{"formula": "InSe", "sg": "P63/mmc", "xc": "MS2", "remark": "doubtful: it includes the strain energy of another functional's geometry", "formation energy from the elements [eV atom⁻¹]": -0.4, "experimental value": "InSe (phase not stated): formation enthalpy = -28 kcal/mol (298 K)"}
{"formula": "hexagonal InCdEu6", "sg": "P-6m2", "xc": "PET-OMat-S (machine-learned potential)", "lowest optical-branch frequency at the BZ center (negative for an imaginary mode) [cm^-1]": -27.65}
{"formula": "InGaNAs", "sg": "P3m1", "xc": "WC", "DOS within ~0.2 eV of E_F [states/eV per atom]": 0.318}
{"formula": "Ga2AlAs2Sb", "sg": "Imm2", "case": "-2.25% uniaxial strain along [100]", "xc": "HSE06@PBE", "theoretical bandgap energy [eV]": 1.0}
{"formula": "AgAu3Cu2Sn2", "sg": "Pm", "case": "-3% biaxial strain in the (001) plane", "xc": "PBE", "lattice parameter a [Å]": 5.343, "cell parameter along the b axis [Å]": 4.126, "c [Å]": 6.819, "mass density [g/cc]": 11.94, "mean nearest-neighbor separation [Å]": 2.689, "minimum first-shell coordination distance d_min of Ag [Å]": 2.674}
{"formula": "CaC2-type SrC2", "xc": "PBE", "theoretical smallest valence-to-conduction band gap at the same k-point [eV]": 2.479}
{"formula": "HfTiO4", "sg": "I-4m2", "case": "-1% biaxial strain in the (001) plane", "xc": "rSCAN", "theoretical bandgap energy [eV]": 2.8, "experimental value": "HfTiO4 (orthorhombic, Pbcn): optical gap = 3.42 eV (film, annealed, indirect allowed transition, XPS Hf:Ti 0.38:0.62, optical absorption)"}
{"formula": "rhombohedral Cd4PtAuLi2", "sg": "R3m", "xc": "rSCAN", "DOS within ~0.2 eV of E_F [states/eV per atom]": 0.262}
{"formula": "cubic TaGe", "sg": "F-43m", "xc": "r²SCAN+rVV10", "average volume per atom [Å³ per atom]": 25}
{"formula": "rhombohedral Sc2GaLaO6", "sg": "R3", "case": "-3.6% equibiaxial strain in (10-10), other strain components zero", "xc": "PBE", "remark": "doubtful", "energy difference ΔE with respect to the unstrained lattice [meV/atom]": 35.76}
{"formula": "TiCu3O4", "sg": "P2/m", "case": "at 1.5 GPa", "xc": "WC", "average volume per atom [Å³ per atom]": 11}
{"formula": "orthorhombic NbLu3O7", "sg": "Cmcm", "xc": "MACE-MPA-0+D3(BJ) (machine-learned potential)", "formation energy from the elements [eV atom⁻¹]": -3.5}
{"formula": "orthorhombic ZnGeO2", "sg": "Cmc2_1", "xc": "mBJ", "CBM effective mass [m₀]": 0.40}
{"formula": "tetragonal SnHfPb2O6", "sg": "I4/m", "xc": "PBEsol", "average volume per atom [Å³ per atom]": 14}
{"formula": "hexagonal ordered W0.5Mo0.5SSe", "sg": "P-6m2", "case": "+0.5% equibiaxial strain in (0001)", "xc": "GFN1-xTB (tight binding)", "remark": "doubtful: it relaxed to a cell whose proportions differ from the given one's by over 8%", "average volume per atom [Å³ per atom]": 18}
{"formula": "La2FeAlO6", "sg": "Fm-3m", "xc": "RPBE", "net magnetic moment μ [μB/atom]": 0.1}
{"formula": "orthorhombic Au2Ag", "sg": "Immm", "case": "-4.5% equibiaxial strain in (001), other strain components zero", "xc": "PBEsol", "DOS within ~0.2 eV of E_F [states/eV per atom]": 0.262, "mean Fermi velocity ⟨v_F⟩ [10⁵ m/s]": 12.14, "energy difference ΔE with respect to the unstrained lattice [meV/atom]": 88.23, "mean biaxial stress (tension positive) [GPa]": -21.13}
{"formula": "trigonal ordered AgCl0.5Br0.5", "sg": "P3m1", "xc": "LDA", "theoretical smallest valence-to-conduction band gap at the same k-point [eV]": 0.714}
{"formula": "orthorhombic Pt5Pd4Fe2Mn", "sg": "Pmm2", "case": "uniaxial [010] strain of +2%, laterally clamped", "xc": "r2SCAN", "DOS within ~0.4 eV of E_F [states/eV per atom]": 0.668, "DOS spin polarization near E_F [%]": -20.49, "largest local magnetic moment (spin contribution) [μ_B]": 4.052}
{"formula": "monoclinic Cu2Ni2Ru", "sg": "C2/m", "case": "+3% equibiaxial strain in (100)", "xc": "PBEsol", "DOS within ~0.2 eV of E_F [states/eV per atom]": 1.147, "DOS spin polarization near E_F [%]": -18.92, "largest local magnetic moment (spin contribution) [μ_B]": 0.931, "energy difference ΔE with respect to the unstrained lattice [meV/atom]": 13.45, "mean biaxial stress (tension positive) [GPa]": 5.871}
{"formula": "cubic Laves phase Fe2Zr", "case": "-0.75% axial strain in the [110] direction", "xc": "PBEsol", "DOS within ~0.2 eV of E_F [states/eV per atom]": 0.864, "DOS spin polarization near E_F [%]": -14.39, "largest local magnetic moment (spin contribution) [μ_B]": 1.736, "energy difference ΔE with respect to the unstrained lattice [meV/atom]": 0.584, "applied uniaxial stress (σ > 0 for tension) [GPa]": -1.585, "experimental value": "unstrained Fe2Zr (MgCu2 type, Fd-3m): ordered moment = 1.56 μB (for Fe)"}
{"formula": "Sb2S3", "case": "sheet, -2% uniaxial strain in its plane, at right angles to a shortest lattice vector", "xc": "PBEsol", "conduction band minimum below the vacuum level [eV]": 4.3}
{"formula": "trigonal Ti2Si3C5", "sg": "P3m1", "case": "uniaxial [1-100] strain of +2.4%, laterally clamped", "xc": "HSE03", "theoretical smallest valence-to-conduction band gap at the same k-point [eV]": 1.678}
{"formula": "wurtzite GaP", "sg": "P6_3mc", "xc": "WC", "C33 [GPa]": 185.7, "C44 [GPa]": 40.31}